Simulation summary

HSE06 hybrid DFT run on Al2O3 film on the In0.5Ga0.5As(110) substrate, As atom (bonded to 1 Al at 2.45 Å, 2 Ga at 2.57 Å and 1 In at 2.67 Å; 0.7 Å into the In0.5Ga0.5As from the interface) in a stack (remark: one small model of the interface; the alloy is an ordered stand-in) finished: IAO-derived net atomic charge q(As) in the ground state = -0.24 e
DD-PBE0 on HSE06 geometries run on rutile germanium(IV) oxide in P42/mnm, F_O–v_Ge complex, charge -2, spin 1/2, about Cs symmetry, nucleus: Ge with 6 O at 1.74 to 1.97 Å, 1.91 Å from the atom with the most spin finished: C_Q(⁷³Ge) = 35.7 MHz, integrated spin magnetization in the atom's Voronoi volume = -0.008 electrons
ωB97M-V//ωB97X-D3(BJ) run on SiH(NSi2H6)⁻ + H dissociation channel of isolated SiH2(NSi2H6)⁻ (remark: not checked against measurements) finished: dissociation energy D_0 = 3.29 eV
r2SCAN meta-GGA run on Al-terminated L12 Al3Sc(100) under a thin melt-quenched Al2O3 layer, layer of 49 atoms per nm², mean of 2 samples, 134 Å² surface cell (remark: a learned potential made the layer) finished: mean adsorbate–surface bond length d(Al–Al) = 2.71 angstrom, d_Al-O (mean, added atom–substrate bonds) = 1.85 angstrom, d_Sc-O (mean, added atom–substrate bonds) = 2.29 angstrom
transition-state theory on ωB97M-V//r²SCAN+rVV10 run on SiOCH, modeled as methylated amorphous SiO2 with 2.8 Si-CH3 and 1.4 OH per nm², reaction O-H* + HfCp(OMe)3 → O-Hf(C5H5)(OMe)2* + MeOH (HfCp(OMe)3 = (cyclopentadienyl)trimethoxohafnium), 1.45 nm² cell, gas at 10 Pa (remark: r2SCAN+rVV10 missed its lab check on sticking probabilities; one patch of a glass that a learned potential made; the slab may have a lower form) finished: log10(net TOF / s⁻¹) at 150 °C, without competing reactions = 4.1, log10(net TOF / s⁻¹) at 250 °C, without competing reactions = 3.3, log10(net TOF / s⁻¹) at 350 °C, without competing reactions = 2.1, log10(net TOF / s⁻¹) at 450 °C, without competing reactions = 1.2
a collision-limit estimate on CCSD(T)//PBE0-D3(BJ) run on the gas-phase reaction GeCl2(NH2)2 → GeCl(NH2)2 + Cl (remark: not checked against measurements) finished: log10(k∞,max/s⁻¹) at 200 °C = -26.9, log10(k∞,max/s⁻¹) at 300 °C = -19.1, log10(k∞,max/s⁻¹) at 400 °C = -13.7
transition-state theory on optB88-vdW//r²SCAN+rVV10 run on a-HfO2 (6.7 OH/nm²), HfCl4 adsorbed on a full inhibitor layer of butanethiol (bound by BuSH + OH* → C4H9S* + H2O; 3.3 per nm²), 1.19 nm² cell (remark: not checked against measurements; one patch of a glass that a learned potential made; with estimated vibrations) finished: Arrhenius E_des for intact molecular desorption at 250 °C = 1.48 eV, log10 of the first-order rate constant for molecular desorption in s⁻¹ at 150 °C = 0.5, log10 of the first-order rate constant for molecular desorption in s⁻¹ at 250 °C = 3.9, log10 of the first-order rate constant for molecular desorption in s⁻¹ at 350 °C = 6.2
r²SCAN+rVV10 run on a free-standing (101) film of 4 cation layers cut from anatase (I41/amd) TiO2, in-plane lattice relaxed, with areas as cut, bare (remark: the same calculation in HSE06 missed its lab check; the k-mesh can miss a band edge) finished: average bulk-referenced IP of the two surfaces = 7.69 eV
r²SCAN+rVV10 run on a free-standing (11-20) film of 16 cation layers cut from wurtzite (P63mc) GaN, bare (remark: not checked against measurements) finished: out-of-plane distance between metal-ion layers 7 and 8, numbered from each free surface and averaged over the two = 1.590 angstrom, out-of-plane distance between metal-ion layers 8 and 9, numbered from each free surface and averaged over the two = 1.591 angstrom
rev-vdW-DF2 run on single Cu adatom on clean Si(100)-p(2×2) with buckled dimers, unreacted with the surface (remark: the same calculation in r2SCAN+rVV10 missed its lab check) finished: single-atom adsorption strength relative to the gas-phase atom (higher = more strongly bound) = 2.88 eV
transition-state theory on r²SCAN+rVV10 run on bare NiSi(010), in the setting Pnma, whose b is the shortest axis, tricarbonyl(trimethylenemethane)ruthenium adsorbed on a full inhibitor layer of (dimethylamino)trimethylsilane (bound by SiMe3(NMe2) → SiC5H14N* + ½ H2; 0.9 per nm²), 1.13 nm² cell, gas at 10 Pa (remark: not checked against measurements; the slab has a lower form; with estimated vibrations) finished: log10 of the equilibrium fractional coverage by the intact molecule at 250 °C, ignoring reactions = -4.3
HSE06 (partly with r²SCAN force constants) + T-matrix and Boltzmann transport run on B3 aluminum monophosphide, point defect Ta_Al, neutral, 2 unpaired electrons, 1e20 defects/cm³ (remark: the same calculation in r2SCAN missed its lab check; leaves out scattering by the defect's spin or reorientation) finished: phonon heat conductivity at a temperature of 200 K = 50.7 W/m·K, phonon heat conductivity at a temperature of 400 K = 31.8 W/m·K, phonon heat conductivity at a temperature of 600 K = 23.2 W/m·K
rev-vdW-DF2//r²SCAN+rVV10 run on initially clean Ni(110) after adsorption of 11.8 H atoms per nm², removal of one surface atom as Ni(g), 0.68 nm² cell (remark: not checked against measurements; an upper bound; its electronic state is in doubt) finished: removal energy of the most easily removed site found, with surface species providing any ligands = 5.24 eV
r2SCAN meta-GGA run on fcc Ir Σ17[1-10](334) symmetric tilt GB finished: minimum Ir-Ir internuclear distance = 2.55 angstrom
PBEsol+SOC + Landauer transport run on the CsCl-type IrAl(110) / 7.9 N atoms per nm² / CsCl-type IrAl(110) junction, listed from the bottom up, close-packed rows parallel (remark: the same calculation in r2SCAN missed its lab check on sharp joins of pure metals; an idealized interface; a lower structure may exist) finished: area-normalized resistance = 8.15 fΩ m², R̄ = 71.1 %, Landauer conductance per unit cross-sectional area = 0.08715 ×10¹⁵ S/m²
harmonic transition-state theory on RPBE//rev-vdW-DF2 run on bond scission of adsorbed SiH3CH3 that gives CH3* and SiH3* on Si-terminated MoSi2(112) with the tetragonal crystal structure (remark: the surface itself rearranges; the reactant is unbound in this method, so this means little) finished: log10(k_f/s⁻¹) at 200 °C = -4.3, log10(k_f/s⁻¹) at 300 °C = -1.6, log10(k_f/s⁻¹) at 400 °C = 0.3
rev-vdW-DF2 run on MoF6 adsorbed on bare TiN(100), coverage 0.86 per nm², intact finished: minimum F-Ti distance between adsorbate F and surface Ti = 2.01 angstrom
r2SCAN meta-GGA run on a-InGaO (In:Ga = 1:1), In atom (with a share of the trapped electrons; neighbours O at 2.18, 2.22, 2.34, 2.35 and 2.51 Å; nearest metal Ga at 3.11 Å; 2.2 Å from the defect) at an O vacancy holding one H (charge -1; as H on metal; the missing O was bonded to 1 In and 2 Ga; nearest metals Ga at 1.9 Å, Ga at 2.0 Å, In at 2.2 Å, In at 3.1 Å and Ga at 3.2 Å) (remark: such values missed their lab check, which had only other elements; a learned potential made the glass; it may ionize in a larger cell; metals trap two of the electrons, and in HSE06 such forms are almost never as stable as charge +1) finished: nuclear quadrupole interaction constant C_Q(¹¹⁵In) = -184 MHz, asymmetry parameter η of the electric field gradient tensor = 0.23
ωB97M-V//ωB97X-D3(BJ) run on gas-phase dissociation GaMe2(nBu)⁻ → GaMe2 + nBu⁻ (remark: not checked against measurements; the ion is at best metastable) finished: dissociation energy D_0 = 2.97 eV
transition-state theory on optB88-vdW//r²SCAN+rVV10 (no better than guessing on published processes) run on clean (0001) surface of ruthenium in comparison with amorphous HfO2 bearing 6.7 OH per square nanometer, initial uptake of (1,3-cyclohexadiene)(p-cymene)ruthenium with no inhibitor, precursor at 10 Pa (remark: r2SCAN+rVV10 missed its lab check on sticking probabilities; first steps on ideal surfaces, not a film's selectivity; one patch of a glass that a learned potential made; the limits are for a further step that takes 1 s or no time; this approach missed its lab check on selectivity; uptake on HfO2 may be too low; uptake on Ru(0001) may be too high) finished: lower limit of log10 of the uptake-rate ratio Ru(0001)/HfO2 at 150 °C = 0.0, lower limit of log10 of the uptake-rate ratio Ru(0001)/HfO2 at 250 °C = 2.1, lower limit of log10 of the uptake-rate ratio Ru(0001)/HfO2 at 350 °C = 2.8, upper bound of log_10(r_Ru(0001)/r_HfO2), r = uptake rate, at 150 °C = 7.2, upper bound of log_10(r_Ru(0001)/r_HfO2), r = uptake rate, at 250 °C = 9.7, upper bound of log_10(r_Ru(0001)/r_HfO2), r = uptake rate, at 350 °C = 11.4
CCSD(T)//PBE0-D3(BJ) run on gas-phase reaction FeF2 → FeF + F (remark: a ground state's spin is unsure) finished: reaction enthalpy for bond cleavage at 298 K = 558.6 kJ mol⁻¹
r²SCAN+rVV10 run on bare W(110) surface, pentakis(dimethylamido)tantalum adsorbed on a full inhibitor layer of butanethiol (bound by BuSH → C4H9* + S* + ½ H2; 2.7 per nm²), less one molecule per cell,, 1.48 nm² cell (remark: not checked against measurements; the inhibitors move aside, over an unknown barrier) finished: molecular adsorption energy (negative if bound) = -1.23 eV
B2GP-PLYP-D3(BJ)//ωB97X-D3(BJ) run on NH3⁺ + Ni + 2e⁻ fragmentation channel of gas-phase Ni(NH3) under electron ionization (remark: not checked against measurements; a ground state's spin is unsure) finished: thermochemical threshold E_th(0 K) = 10.71 eV
r²SCAN-D4//PBE0-D3(BJ) run on the gas-phase reaction TiCl3(NMe2) → TiCl3 + NMe2 (remark: not checked against measurements) finished: reaction enthalpy for bond cleavage at 298 K = 308.9 kJ mol⁻¹
HSE06 (relaxed in HSE06) run on molecular N2 trapped interstitially in an amorphous In/Ga/Zn oxide, In:Ga:Zn = 2:3:1, mean over sites beside voids, Fermi level at the conduction band minimum, against N2 gas (remark: a learned potential made the glass; not checked against measurements; without dispersion) finished: E_form, charge state 0 = 1.31 eV
DFT (PBEsol) run on Cl bulk diffusion in Mo (bcc) (remark: the same calculation in r2SCAN missed its lab check) finished: relative energy of substitutional Cl, referenced to the most stable Cl state there = 0.00 eV, energy penalty for Cl as an interstitial or interstitialcy relative to its most stable state there = 3.10 eV
PBE0-D3(BJ) run on gaseous AlMe2Cl(SMe2) finished: electric dipole moment = 4.45 D, energy of the highest-lying occupied molecular orbital = -7.25 eV, theoretical E_LUMO − E_HOMO = 6.83 eV, ZPE = 395.3 kJ mol⁻¹, S° at T = 298 K = 465 J/(mol K), strongest IR band position (harmonic) = 686 cm^-1
harmonic transition-state theory on optB88-vdW//rev-vdW-DF2 run on the reaction H2O* + Cl* → HCl* + OH* on Rh(111) (remark: the same calculation in rev-vdW-DF2 missed its lab check on barriers; only an estimate, as no saddle converged) finished: log10 of the forward reaction rate per site in s⁻¹ at unit coverages and 200 °C = -1.4, log10 of the forward reaction rate per site in s⁻¹ at unit coverages and 300 °C = 0.9, log10 of the forward reaction rate per site in s⁻¹ at unit coverages and 400 °C = 2.6, lg(k_rev/s⁻¹) at 300 °C, site-normalised, unit coverages = 12.0
RPBE on r²SCAN geometries run on an extra Ru atom in amorphous Ir45Ta55, relaxed from the largest voids, mean over sites (remark: the same calculation in r2SCAN missed its lab check; a learned potential made the glass; single hops understate the barrier to diffusion) finished: activation energy of the lowest-barrier elementary jump = 1.38 eV
transition-state theory on r²SCAN+rVV10 run on bare Ru(0001), reaction HfCp(NMe2)3 → Hf(C5H5)(NMe2)2* + NMe2* (HfCp(NMe2)3 = (cyclopentadienyl)tris(dimethylamido)hafnium) at a full inhibitor layer of ethanol (bound by EtOH → C2H5O* + ½ H2; 5.7 per nm²), 1.57 nm² cell, gas at 10 Pa (remark: not checked against measurements; a product has no bond to the surface, and might desorb; an unconfirmed saddle; includes a rearrangement of the surface; the inhibitors move aside, over an unknown barrier; with estimated vibrations) finished: log10(net TOF / s⁻¹) at 150 °C, without competing reactions = -20.9, log10(net TOF / s⁻¹) at 250 °C, without competing reactions = -18.3, log10(net TOF / s⁻¹) at 350 °C, without competing reactions = -16.4
PBE0-D3(BJ)//ωB97X-D3(BJ) run on dissociative electron ionisation of an isolated YCl2(NCO) molecule giving neutral YCl(NCO), Cl⁺ and 2 outgoing electrons (remark: not checked against measurements) finished: thermochemical threshold E_th(0 K) = 18.20 eV
ωB97M-V//ωB97X-D3(BJ) run on gas-phase dissociative electron attachment e⁻ + Ru(CO)4(NCMe) → Ru(CO)4⁻ + MeCN, NCMe: acetonitrile (remark: not checked against measurements) finished: thermochemical threshold E_th(0 K) = -0.87 eV